We ran r2SCAN on an unrelaxed geometry taken from a crystal on gaseous V(C5H5)2F (from the P2/c crystal, 4 f.u. per primitive cell) and found that its ΔE(S = 1 → S = 0) is 70 kJ mol⁻¹.